compound, space group, system, method, remark, result
CoNi3Mn4, Im-3m, -, HSE, -, net magnetic moment 2.39 μB per atom
HgSnSe, Cmme, (001)-plane biaxial strain: +1%, rVV10, -, lowest optical phonon at the zone centre (negative if imaginary) -54.39 cm⁻¹
Hf2TiMnAl3, P6mm, -, r²SCAN, doubtful, lowest optical phonon at the zone centre (negative if imaginary) 115.8 cm⁻¹
SnSi4Ge2C, Pm, (001)-plane biaxial strain: +2%, r²SCAN, without LO-TO splitting, highest zone-center phonon frequency 734 cm⁻¹